Computed values

aqueous [Mo(H2PO4)(H2O)5]²⁺, octahedral, quartet, ligand bound by 1 phosphoryl O, protonated at phosphoryl O ×2; ligand, in any protonation state: phosphate by ωB97M-V/SMD//B3LYP-D4 with no outer waters => Wiberg bond order from Mo to the ligand's phosphoryl O 0.49, smallest Wiberg bond order among the Mo–OH2 bonds 0.34, WBI_max(Mo–OH₂) 0.38